| Crystal | System | Functional | Remark | Result |
|---|---|---|---|---|
| BHBr* dissociation to BBr* + H* at the (321) surface of molybdenum | - | r2SCAN+rVV10//rev-vdW-DF2 | the same calculation in rev-vdW-DF2 missed its lab check; the barrier may be too low, as DFT didn't follow the whole path | energy barrier for the surface reaction from the adsorbed initial state 0.35 eV |
| reaction Ru(C6H6)(chd)* → Ru(cyclo[CCHCHCHCHCH])(chd)* + H* on Ru(0001) precovered with 7.5 NH per nm² | 1.59 nm² cell, chd: 1,3-cyclohexadiene | optB88-vdW//rev-vdW-DF2 | the same calculation in rev-vdW-DF2 missed its lab check on clean surfaces' barriers | energy barrier for the surface reaction from the adsorbed initial state 1.03 eV; transition-state energy relative to the gas-phase reactant -0.02 eV |